Calculated properties

Formula, Space group, System, Theory, Remark, Result
Sc₅Pd₄Zn, "P4/mmm, tetragonal", "neutral Pd vacancy defect (site 2 of 2), 40-atom supercell", DFT (LDA), -, density of states within about 0.4 eV of the Fermi level 0.827 states/eV per atom
1T-ZrTe₂, "P3̄m1, trigonal", -, r2SCAN+rVV10, -, density of states within about 0.4 eV of the Fermi level 0.253 states/eV per atom
Ta₅Se₂, "I4/mmm, tetragonal", "two-dimensional crystal, 1-layer", DFT (LDA), -, density of states within about 0.2 eV of the Fermi level 0.703 states/eV per atom
SrLaAs2O8, I-4, "Sn substituting for As (site 1 of 2), 1 in 4", SCAN, doubtful: it includes the strain energy of another functional's geometry, substitution energy 2.50 eV
Y₂Au₂Si₃, "P2₁/m, monoclinic", "neutral Si vacancy defect (3-fold site), 28-atom supercell", HSEsol, -, density of states within about 0.4 eV of the Fermi level 0.251 states/eV per atom
Mg4AuZn3, R-3m, "(10-10) surface, 4.0 Å film", hybrid DFT (HSE06), -, work function 3.50 eV
K2CaSn2S4, C2/m, "neutral Ca interstitial, 27-atom cell, from the pure elements", DFT-PBEsol, -, formation energy -1.22 eV
Li3IrO4, P-1, "neutral Li vacancy (site 1 of 2), 32-atom cell", DFT (LDA), "doubtful: the moment doesn't fit the electron count, so bands are partly filled on this k-mesh", calculated gap between filled and empty levels 0.000 eV
HfCoSi₂, "Cmcm, orthorhombic", -, hybrid DFT (HSE06), doubtful: it includes the strain energy of another functional's geometry, formation energy -0.56 eV per atom
CaBi2O6, P42/mnm, "neutral O vacancy (site 1 of 2), 36-atom cell, from the pure elements", r2SCAN+rVV10, doubtful: it includes the strain energy of another functional's geometry, formation energy 1.51 eV
Ti₄C₃As, "P6₃/mmc, hexagonal", "B replacing C (site 1 of 2), 16.7% B-doped", WC, -, density of states within about 0.4 eV of the Fermi level 0.374 states/eV per atom
Hg2Zn3S3Se2, R3m, "neutral Zn interstitial, 40-atom cell, from the pure elements", DFT-PBEsol, -, formation energy 1.98 eV